We ran r²SCAN-L on Ti$_{7}$Sc in P$\bar{6}$m2 (remark: doubtful: it includes the strain energy of another functional's geometry) and found that its ΔE$_{mix}$ vs. P63/mmc Ti and P63/mmc Sc is 27.82 meV atom⁻¹.